First-principles data

At the PBE0-D3(BJ)//ωB97X-D3(BJ) level, the gas-phase dissociative ionization e⁻ + InHEt2 → InEt2⁺ + H + 2 e⁻ (remark: not checked against measurements) shows a thermochemical threshold energy at 0 K of 8.49 eV.
At the ωB97M-V//ωB97X-D3(BJ) level, the gas-phase dissociation CH2SiMe3⁻ → CH3Si(CH2)CH3⁻ + CH3 (parent molecule: trimethylsilylmethyl radical) (remark: not checked against measurements) shows a dissociation energy at 0 K of 3.40 eV.
According to transition-state theory on optB88-vdW//r2SCAN+rVV10, the reaction C2H3O2* + H2 → AcOH + H* at a full inhibitor layer of acetic acid (bound by AcOH → C2H3O2* + ½ H2; 7.6 per nm²) on bare ruthenium(0001) (1.57 nm² cell, gas at 10 Pa) (remark: r2SCAN+rVV10 missed its lab check on layers' densities and losses; includes a rearrangement of the surface) has a Arrhenius activation energy of the reaction from the adsorbed state (250 °C) of 1.42 eV and a log10 of the rate constant of the reaction from the adsorbed state in s⁻¹ (250 °C) of -0.9.
At the ωB97M-V//ωB97X-D3(BJ) level, gaseous Ga(Me-amd) (name: (N,N'-dimethylacetamidinato)gallium) shows a change in the cation's energy on relaxing from the neutral's geometry of -0.37 eV.
According to scalar-relativistic r2SCAN, an isolated pair of neutral Co and Br atoms (lowest electronic state found, spin-unrestricted) has a net number of unpaired spins (0.25 Å apart) of 0.00, a net number of unpaired spins (0.3 Å apart) of 0.00, a net number of unpaired spins (0.35 Å apart) of 2, a net number of unpaired spins (0.4 Å apart) of 2, a net number of unpaired spins (0.45 Å apart) of 4 and a net number of unpaired spins (0.5 Å apart) of 0.00.
At the transition-state theory on HSE06-D3(BJ)//r2SCAN+rVV10 level, MoF6 adsorbed on (0001) surface of β-Si$_{3}$N$_{4}$ with 6.0 OH and 6.0 NH groups per square nanometre (1.50 nm² cell, gas at 10 Pa) (remark: not checked against measurements; includes a surface proton's move; the slab has a lower form) shows a log10 of the equilibrium fractional coverage by the intact molecule, ignoring reactions (250 °C) of -8.3.
According to PBEsol on rescaled r2SCAN geometries, a freestanding (110) thin film (t = 1.09 nm) of cubic Ir [Fm$\bar{3}$m] (8 atomic layers, with 9.5 Cl atoms/nm² adsorbed in an ordered layer on the top face, 300 K, current along [001]) (remark: not checked against measurements; functionals differ widely on its moments; the adsorbed atoms are so close that they probably repel and overlap; for the clean film: a lower magnetic state may have been missed) has a ratio to the clean film's ballistic conductance (along the same crystal direction) of 0.796.
According to LAK on r2SCAN geometries, an O atom (neighbours In at 2.05 Å (which has 5 O), In at 2.07 Å (5 O), In at 2.23 Å (6 O); 2.62 Å from the defect) at an O vacancy (charge +1; the missing O was bonded to 3 In and 1 Zn; nearest metals Zn at 1.9 Å, In at 2.1 Å, In at 2.6 Å, In at 2.6 Å and In at 3.2 Å) in amorphous multicomponent oxide with In, Ga and Zn cations in a mole ratio of 2:1:3 (remark: a learned potential made the glass; it may ionize in a larger cell; this form is never the stable one in HSE06) has a net s spin on the atom (in its PAW sphere) of 0.003 electrons and a net p spin on the atom (in its PAW sphere) of 0.069 electrons.
According to ωB97M-V//ωB97X-D3(BJ), the gas-phase dissociative electron attachment e⁻ + Ta(NtBu)(OH)3 → Ta(NtBu)(OH)2 + OH⁻ (remark: not checked against measurements) has a thermochemical threshold energy at 0 K of 3.70 eV.
At the transition-state theory on ωB97M-V//r2SCAN+rVV10 level, the reaction O-H* + SiH2I2 → O-SiH2I* + HI on amorphous SiO$_{2}$ film surface with an areal OH density of 4.1/nm² (1.45 nm² cell, gas at 10 Pa) (remark: r2SCAN+rVV10 missed its lab check on sticking probabilities; one patch of a glass that a learned potential made; the slab has a lower form) shows a log10 of the net rate per site in s⁻¹, ignoring competing reactions (150 °C) of -4.4, a log10 of the net rate per site in s⁻¹, ignoring competing reactions (250 °C) of -3.8, a log10 of the net rate per site in s⁻¹, ignoring competing reactions (350 °C) of -3.4 and a log10 of the net rate per site in s⁻¹, ignoring competing reactions (450 °C) of -3.1.
At the optB88-vdW//rev-vdW-DF2 level, the reaction 3 MoH2Cp2(g) + 1/2 Si2H6(g) → Mo3Si(s) + 6 CpH(g) + 3/2 H2(g) (remark: this method missed its lab check, putting depositions too far uphill) shows an electronic reaction energy of -0.76 eV, a reaction free energy with each gas at 1 bar (200 °C) of -3.63 eV, a reaction free energy with each gas at 1 bar (300 °C) of -4.26 eV and a reaction free energy with each gas at 1 bar (400 °C) of -4.87 eV.
At the r²SCAN level, an In atom (neighbours O at 2.14, 2.15, 2.27 and 2.30 Å; nearest metal Zn at 3.29 Å; 2.18 Å from the defect) with the most spin in its sphere at an O vacancy (charge +1; the missing O was bonded to 1 In and 3 Zn; nearest metals In at 2.2 Å, Zn at 2.2 Å, Zn at 2.3 Å, Zn at 2.5 Å and Zn at 3.7 Å) in amorphous multicomponent oxide with In, Ga and Zn cations in a mole ratio of 2:1:2 (remark: not checked against measurements; a learned potential made the glass; it may ionize in a larger cell; this method's Ga and In couplings were 30 to 70% too small in two measured radicals; the isotropic part lacks core polarization; this form is never the stable one in HSE06) shows an isotropic ¹¹⁵In hyperfine coupling of 4689 MHz, a principal ¹¹⁵In hyperfine value (smallest in size) of 4620 MHz, a principal ¹¹⁵In hyperfine value (middle in size) of 4625 MHz and a principal ¹¹⁵In hyperfine value (largest in size) of 4822 MHz.